{"formula": "transfer of one CH₃CH(CH₂)CH₃ ligand from adsorbed Al(CH₃CH(CH₂)CH₃)2F to the Al/Rh-terminated RhAl(110) surface to leave adsorbed Al(CH₃CH(CH₂)CH₃)F", "xc": "r²SCAN+rVV10//rev-vdW-DF2", "remark": "the same calculation in rev-vdW-DF2 missed its lab check", "Ea from the adsorbed reactant [eV]": 0.34, "Ea,app (from the gas-phase reactant) [eV]": -2.06}
{"formula": "reaction cyclo[C(CH2CH3)(SiH2)CHCHCHCH]* → (EtCp)* + SiH2* on Ni/Si-terminated NiSi(010) (axes b < a < c)", "xc": "rev-vdW-DF2", "remark": "this method missed its lab check", "Ea from the adsorbed reactant [eV]": 0.77}
{"formula": "MoSi₂(101̄1) surface reaction SiF₃CH₃* → SiF₂CH₃* + F* (hexagonal crystal structure, Si-terminated slab)", "xc": "r²SCAN+rVV10//rev-vdW-DF2", "remark": "the same calculation in rev-vdW-DF2 missed its lab check", "Ea from the adsorbed reactant [eV]": 1.15, "Ea,app (from the gas-phase reactant) [eV]": 0.81}
{"formula": "the reaction SiOC(CH3)(CHC(CH3)(O))* → acac* + Si* on Mo(111)", "case": "acac: acetylacetonate", "xc": "r²SCAN+rVV10//rev-vdW-DF2", "remark": "the same calculation in rev-vdW-DF2 missed its lab check; the barrier may be too low, as DFT didn't follow the whole path", "Ea from the adsorbed reactant [eV]": 0.53}
{"formula": "the reaction SiClF2* → SiF2* + Cl* on Si-terminated IrSi(011) (axes b < a < c)", "xc": "r²SCAN+rVV10//rev-vdW-DF2", "remark": "the same calculation in rev-vdW-DF2 missed its lab check", "Ea from the adsorbed reactant [eV]": 0.05}
{"formula": "CH₃CH₂CH₃(a) → CH₃CH₂CH₂(a) + H(a) on CoAl(110)-Al/Co", "xc": "optB88-vdW//rev-vdW-DF2", "remark": "the same calculation in rev-vdW-DF2 missed its lab check", "Ea from the adsorbed reactant [eV]": 0.72, "Ea,app (from the gas-phase reactant) [eV]": 0.31}
{"formula": "reaction cyclo[C(CH(CH3)2)CHCHC(CH3)(O)CHCH]* → cymene* + O* on Ru(10-15)", "case": "cymene: p-cymene", "xc": "optB88-vdW//rev-vdW-DF2", "remark": "the same calculation in rev-vdW-DF2 missed its lab check", "Ea from the adsorbed reactant [eV]": 0.12}
{"formula": "reaction AlH(iPr-amd)* → AlH* + iPr-amd* on Al/Ni-terminated NiAl(110)", "case": "iPr-amd: N,N'-diisopropylacetamidinate", "xc": "r²SCAN+rVV10//rev-vdW-DF2", "remark": "the same calculation in rev-vdW-DF2 missed its lab check; the saddle has no imaginary mode on a rigid slab", "Ea from the adsorbed reactant [eV]": 2.11}
{"formula": "*CH₂NC → *CHNC + *H over Ni(111)", "xc": "optB88-vdW//rev-vdW-DF2", "remark": "the same calculation in rev-vdW-DF2 missed its lab check", "Ea from the adsorbed reactant [eV]": 0.85}
{"formula": "fragmentation of surface-bound Mo(NH₂)Br₄ into surface-bound MoBr₄ and NH₂ on the (001) face of beta-Mo₂N terminated by molybdenum and nitrogen", "xc": "r²SCAN+rVV10//rev-vdW-DF2", "remark": "the same calculation in rev-vdW-DF2 missed its lab check; may include the slab's own magnetism", "Ea from the adsorbed reactant [eV]": 1.10}
{"formula": "reaction CH3C(CH2)CH3* → CH3C(CH2)CH2* + H* on Al-terminated RuAl(100) precovered with 1.9 tmm per nm²", "case": "1.07 nm² cell, tmm: trimethylenemethane", "xc": "rev-vdW-DF2", "remark": "this method missed its lab check on clean surfaces' barriers", "Ea from the adsorbed reactant [eV]": 1.00, "activation barrier for the back reaction starting from separately adsorbed products [eV]": 1.32, "coverage-induced shift of the transition-state energy from its clean-surface value, both relative to the gas phase [eV]": 0.03}
{"formula": "Al(CH₃CH(CH₂)CH₃)2Cl* → Al(CH₃CH(CH₂)CH₃)2* + Cl* on the Al-terminated Al₃Ta(110) surface", "xc": "optB88-vdW//rev-vdW-DF2", "remark": "the same calculation in rev-vdW-DF2 missed its lab check; a pose with a barely broken bond is lower", "Ea from the adsorbed reactant [eV]": 0.37}
{"formula": "COH* dissociation to OH* + C* on δ-Ni₂Si(100) (Ni termination, b < a < c setting)", "xc": "optB88-vdW//rev-vdW-DF2", "remark": "the same calculation in rev-vdW-DF2 missed its lab check", "Ea from the adsorbed reactant [eV]": 1.11}
{"formula": "the reaction RhCl(CO)2* → Rh(CO)2* + Cl* on Rh(111) precovered with 23.8 B per nm²", "case": "1.01 nm² cell", "xc": "RPBE//rev-vdW-DF2", "remark": "the surface itself rearranges; an adsorbed state may be short-lived; it may split as it lands; the layer has a lower arrangement that the search missed; the barrier may be too high, as the path starts above the reactants' lowest state; the saddle has no imaginary mode on a rigid slab; the layer rearranges into a lower form than its reference", "Ea from the adsorbed reactant [eV]": 0.00}
{"formula": "CCHCHC(C)O* → CCHCHCO* + C* on Ir(211)", "xc": "optB88-vdW//rev-vdW-DF2", "remark": "the same calculation in rev-vdW-DF2 missed its lab check; the barrier may be far too high, as the path may not begin at the reactant's lowest pose", "Ea from the adsorbed reactant [eV]": 1.38}
{"formula": "Hf(NH)Cl₃(a) → HfNCl₃(a) + H(a) on HfN(100)-Hf/N", "xc": "r²SCAN+rVV10//rev-vdW-DF2", "remark": "the same calculation in rev-vdW-DF2 missed its lab check; the program warned about an electronic state", "Ea from the adsorbed reactant [eV]": 1.82}